Simulation summary

According to MACE-MPA-0 (machine-learned potential), tetragonal Zn<sub>4</sub>CsP<sub>3</sub> [P4/mmm, tetragonal] (+2.4% strain applied along the [001] axis) has an energy relative to the unstrained cell of 1.258 meV/atom and a uniaxial stress, positive in tension of 0.753 GPa.
According to PET-OMAD-S (machine-learned potential), triclinic NaBr<sub>3</sub> [P-1, triclinic] has a lowest optical phonon at the zone centre (negative if imaginary) of 22.70 cm⁻¹.
According to PBEsol+DMFT, rhombohedral FeLaO<sub>3</sub> (-1% strain applied along the [0001] axis) has a largest lasting moment of a d shell in the paramagnet of 4.635 μB and a largest instantaneous moment of a d shell of 4.667 μB.
At the GGA-PBEsol level, ScInY2N4 [C2/m] shows a volume of 13.1 Å³ per atom.
According to GGA-PBEsol, orthorhombic Mo<sub>4</sub>W<sub>3</sub>Ta [Pmmm, orthorhombic] (biaxial ε<sub>∥</sub> = -0.75%, (100) plane) (remark: doubtful) has an energy relative to the unstrained cell of 3.169 meV/atom.
At the GGA-PBEsol level, tetragonal Pd<sub>5</sub>CdAs [P4/mmm, tetragonal] shows a formation energy of -0.39 eV per atom.
At the PET-OMat-S (machine-learned potential) level, WRh [Pmma] (+2.4% biaxial strain in the (010) plane) shows a lowest optical phonon at the zone centre (negative if imaginary) of 88.62 cm⁻¹.
At the LAK level, CrB-type ZrSi shows a density of states within about 0.2 eV of the Fermi level of 0.262 states/eV per atom and a mean Fermi velocity of 5.160 10⁵ m/s.
At the PET-MAD-S 1.6 (machine-learned potential) level, tetragonal NbMoTi<sub>2</sub>C<sub>4</sub> [P4mm, tetragonal] shows a formation energy of -0.71 eV per atom.
According to rSCAN, ScGa2 [P6/mmm] has a density of states within about 0.2 eV of the Fermi level of 0.372 states/eV per atom and a mean Fermi velocity of 6.087 10⁵ m/s.
At the HSE03 level, monoclinic Ti<sub>4</sub>W [C2/m, monoclinic] shows a lowest optical phonon at the zone centre (negative if imaginary) of 107.2 cm⁻¹.
At the GGA-PBEsol level, orthorhombic Sn<sub>3</sub>CaSe<sub>4</sub> [Cmmm, orthorhombic] shows a lowest optical phonon at the zone centre (negative if imaginary) of 43.98 cm⁻¹.
According to LDA (VWN), tetragonal Al<sub>2</sub>ZnZr [P4/mmm, tetragonal] has a calculated band gap of 0.00 eV.
At the PET-OMat-S (machine-learned potential) level, rhombohedral InGaSSe [R3m, rhombohedral] shows a lowest optical phonon at the zone centre (negative if imaginary) of 53.70 cm⁻¹.
According to HSE, ZrTiMoN3 [P312] has a calculated band gap of 0.00 eV.
At the r²SCAN level, monoclinic Ag<sub>2</sub>PtNiO<sub>4</sub> [P2/m, monoclinic] (+3% strain applied along the [010] axis) shows a lowest optical phonon at the zone centre (negative if imaginary) of 16.10 cm⁻¹.